When GaSI (Pca2_1, no. 29) is calculated with HSE06+D3, the formation energy from the elements is -0.71 eV/atom.

When Cs7K2Ag3As2I6 (R-3m) is calculated with DFT-HSE06, the computed minimum vertical gap between the valence and conduction bands is 2.17 eV and the computed band gap including spin-orbit coupling is 2.10 eV.

We ran r²SCAN+rVV10 on potassium bismuth oxide (K3BiO) (C2/m, no. 12) and found that its magnetic moment per atom is 0.00 μB/atom.

We ran an optimally tuned hybrid (PBE-based, with a spin-orbit correction) on cesium bismuth oxide (Cs3BiO3) (P2_13, no. 198) and found that its computed direct–fundamental bandgap difference (optimally tuned hybrid functional) is 0.00 eV.

When wurtzite-derived Mg2SbN3 (Cmc21) is calculated with DFT-r2SCAN, the theoretical density is 4.35 g/cm3, the decomposition energy (negative if stable) is -14 meV atom⁻¹ and the atomization energy per atom is 3.92 eV/atom.

We ran DFT-r2SCAN on a neutral vacancy on the vanadium sublattice in cesium vanadium oxide (CsVO3) (Pbcm, no. 57) (V-rich) and found that its formation energy E_f is 11.21 eV.

We ran DFT-r2SCAN on a (114)-oriented surface of intermetallic V6TcRu (I4/mmm, no. 139) and found that its WF is 4.70 eV.

When intermetallic Mn5Bi (P4/nmm, no. 129) is calculated with DFT-r2SCAN, the incompressibility is 30 GPa.

We ran r²SCAN+U on zinc platinum vanadium oxide (ZnPtV2O8) (C2/m, no. 12) and found that its formation energy from the elements is -1.83 eV/atom.

We ran DFT-r2SCAN on intermetallic NaMgHf3Zr (P-3m1, no. 164) and found that its computed band gap Eg is 0.00 eV.

When a (100)-oriented surface of iron nickel phosphide (FeNiP6) (C2/m, no. 12) (no spin) is calculated with DFT-r2SCAN, the surface energy per unit area is 1.33 J m⁻².

We ran r²SCANh on silver bismuth tantalum oxide (Ag16BiTa15O48) (R-3, no. 148) and found that its atomic volume is 12.1 A^3/atom.